Calculated properties

With HSE06-D3//r2SCAN+rVV10, we obtain for CF<sub>2</sub> adsorption on NH<sub>2</sub>- and H-covered Si(100)-2×1, one NH<sub>2</sub> and one H per dimer, all NH<sub>2</sub> on the same side of the row (coverage 0.85 per nm², reacted: CHF2 (with H from the surface, on N)) (remark: not checked against measurements; other products may be lower) a reactive adsorption energy from the gas (negative if exothermic) of -2.96 eV.